1. rhombohedral AuRu₃Y₂ [R3̄m]: r2SCAN formation enthalpy -0.4 eV/atom
2. cubic Co₄PbU [F4̄3m]: r2SCAN formation enthalpy 0.2 eV/atom
3. C4H5N3Se5 [P-1]: LDA (remark: doubtful: it includes the strain energy of another functional's geometry) formation enthalpy 0.1 eV/atom
4. tetragonal Mn₇Ni [I4/mmm]: MACE-MPA-0 (machine-learned potential) (remark: not the ground state) formation enthalpy 0.0 eV/atom